DFT results

According to PBEsol+SOC, LaAu2Zn3 (P6/mmm) has a mean density of states in a window of roughly ±0.2 eV centred on EF of 0.565 states/eV per atom.